Ti7SnO16 [P2_1/m] by r²SCAN -> bulk modulus B 195 GPa
HfTi3N2 [Amm2], (120) surface by r2SCAN+rVV10 -> surface formation energy 2.63 J/m^2